Formula & Symmetry & Method & Bulk over shear modulus & Longitudinal sound speed [km/s] & Transverse sound speed [km/s] & Mean sound speed [km/s] & Debye temperature [K] & Minimum lattice thermal conductivity [W/(m K)] \\
\hline
NiMgP₄O₁₂ & #15 & r2SCAN+U & 1.52 & 6.49 & 3.84 & 4.26 & 559 & 1.5 \\